With HSE06, we obtain for Al5CoMn4(110) surface (P4/mmm, no. 123) (7.8 Å thick film) a net magnetization of 1.59 μ_B/atom.
With r2SCAN, we obtain for Hg5ZnTe6 (P3m1) a unit-cell parameter a of 4.591 Å and a length of lattice vector c of 22.58 Å.
With r2SCAN, we obtain for a 2D slab of Hf2S10SnZr2 (C2/m, no. 12) (1 ML) a hole effective mass (harmonic mean over directions) of 0.382 m_0.
Calculations on a neutral vacant Ti site (Vac_Ti) (site 3 of 3) in Si8Ta2Ti3Zr3 (Pm, no. 6) (pure-element reservoirs, 32-atom supercell) with HSE06 (remark: doubtful: it includes the strain energy of another functional's geometry) yield a formation energy E_f of 2.86 eV.